Simulation summary

IrSbSm(101) surface (Pnma) by RPBE -> RPBE adsorption energy of H -0.48 eV
AuCsI₄O₁₂ (P-1) by r²SCAN -> formation energy from the elements -0.42 eV/atom